Computed values

At the PBEsol level, HfTeH₂ (space group #160) shows a heat of formation of -0.60 eV atom⁻¹.
At the r2SCAN level, K₂AlF₅ (potassium aluminum fluoride) (space group #123) shows a heat of formation of -3.52 eV atom⁻¹.
At the PBEsol level, RbKAuSb (rubidium potassium gold antimonide) (space group #40) shows a heat of formation of -0.46 eV atom⁻¹.
According to LDA, Na₂PdS₂ (sodium palladium sulfide) (space group #36) (remark: doubtful: it includes the strain energy of another functional's geometry) has a heat of formation of -0.93 eV atom⁻¹.
According to r2SCAN+SOC, Hf₂PdSi₂ (hafnium palladium silicide) (space group #71) has a heat of formation of -0.88 eV atom⁻¹.
According to MACE-MPA-0 (machine-learned potential), Cd₄BiTeSBr (space group #119) has a heat of formation of -0.31 eV atom⁻¹.
According to MACE-MPA-0 (machine-learned potential), AcLuSe3 (space group Cmcm) has a heat of formation of -1.98 eV atom⁻¹.
At the LDA level, the Ca-Zn-Ga compound CaZn₃Ga (space group #107) (remark: doubtful: it includes the strain energy of another functional's geometry) shows a heat of formation of -0.31 eV atom⁻¹.
According to r2SCAN+SOC, Mg₂Hg₃S₄Te (space group #160) (remark: doubtful: it includes the strain energy of another functional's geometry) has a heat of formation of -0.67 eV atom⁻¹.
According to r2SCAN, TiNbSi₂As₂ (space group #99) has a heat of formation of -0.67 eV atom⁻¹.
At the TPSS level, Li₂Sn₂Se₃ (lithium tin selenide) (space group #12) shows a heat of formation of -0.82 eV atom⁻¹.
At the r2SCAN+D3(BJ) level, Al₂In₂AsBi₃ (space group #25) (remark: doubtful: it includes the strain energy of another functional's geometry) shows a heat of formation of -0.10 eV atom⁻¹.
According to r2SCAN, CaPbSn₂Te₄ (calcium lead tin telluride) (space group #10) has a heat of formation of -0.71 eV atom⁻¹.
According to PBEsol, the Li-Pd compound Li₅Pd (space group #189) has a heat of formation of -0.16 eV atom⁻¹.
According to BEEF-vdW, HfTi2Pt4P4 (space group I-42m) (remark: doubtful: it includes the strain energy of another functional's geometry) has a heat of formation of -0.67 eV atom⁻¹.
At the HSE06 level, ScNb₂Si (scandium niobium silicide) (space group #123) shows a heat of formation of -0.29 eV atom⁻¹.